Calculations on a single Al adatom on Al(111) with Ag in a quarter of its top layer with r²SCAN+rVV10 (remark: the added element's arrangement is assumed) yield a minimum adatom–Al distance in the ground-state adsorption geometry of 2.66 Å, an adsorption height at the most stable site, measured from the clean surface's topmost atom of 2.01 Å and a magnitude of the Hirshfeld atomic spin population N↑ − N↓ of the adatom at the minimum-energy site of 0.00 μ_B.